Computed values

r2SCAN+rVV10 predicts that Ba4As2O (space group I4mm) has a volume of 32.5 Å³/atom.

PBE predicts that MnScTaO5 (space group Cmc2_1) has a density of 5.63 g/cm³, an energy above competing phases of 35 meV/atom and a cohesive energy of 6.68 eV/atom.

r2SCAN+rVV10 predicts that Cs2AuI7 (space group I4/mmm) has a volume of 45.9 Å³/atom.

r2SCAN+U predicts that chromium(II) orthosilicate (Cr2SiO4) (space group Fddd) has a net moment of 0.00 μB/atom.

r2SCAN predicts that MnNiGe (space group F-43m) has a largest atomic moment of 3.54 μB, a magnetisation of 0.91 T, a size of the spin polarisation at Fermi level of 11 % and a lead of parallel spins over the best other order of 116 meV per magnetic atom.

r2SCAN gives Mo2ZnN (space group P6_3mc) a density of 8.92 g/cm³, a cohesive energy of 4.58 eV/atom and a states at Fermi level of 0.56 per eV per atom.

r2SCAN predicts that calcite-type gallium borate (space group R-3c) has a density of 4.96 g/cm³, an energy above competing phases of -29 meV/atom and a cohesive energy of 5.82 eV/atom.

r2SCAN+U+rVV10 gives Ni4CrCl10 (space group C2/m) a spin polarisation of a current along its best direction of 0.0 %, a largest altermagnetic splitting of 0.00 eV and a mean altermagnetic splitting of 0.000 eV.